{"formula": "wurtzite AlN", "sg": "P63mc", "case": "Y on Al's site next to a vacancy of Al, charge 0, spin 3/2, about Cs symmetry", "xc": "DD-PBE0 on HSE06 geometries", "spin population summed over all Al atoms [electrons]": 0.02, "spin population summed over all N atoms [electrons]": 2.98, "spin population summed over all Y atoms [electrons]": 0.00}
{"formula": "α-alumina", "case": "Al-site Zr next to Al-site Si, +1 charge state, S = 1/2, symmetry close to C1", "xc": "r²SCAN on HSE06 geometries", "remark": "this charge is never the stable one", "spin population summed over all Al atoms [electrons]": 0.04, "spin population summed over all O atoms [electrons]": 0.26, "spin population summed over all Si atoms [electrons]": 0.01, "spin population summed over all Zr atoms [electrons]": 0.68}